c-CH(CH3)CH2CH2CH2CH2/Ir(211)
functional: r2SCAN+rVV10//rev-vdW-DF2
remark: the same calculation in rev-vdW-DF2 missed its lab check
energy of adsorption (negative = exothermic): -1.09 eV
formation energy relative to CH4(g) and H2(g): 3.47 eV

the gas-phase dissociation Al(NEt2)2 → Al(NEt2) + NEt2
functional: ωB97M-V//ωB97X-D3(BJ)
remark: not checked against measurements
BDE(0 K): 1.77 eV